Calculated properties

When barium palladium bismuth antimonide (Ba₃Pd₄Bi₂Sb₂) [#164] is calculated with r2SCAN+rVV10, the Fermi-level DOS including spin-orbit effects is 0.51 per eV per atom.